DFT results

Compound, Space group, Case, Theory, Ionization potential [eV]
ordered PbS0.75Se0.25, "P21/m, #11", "(010) surface plane, 8.4 Å film", r²SCAN, 4.78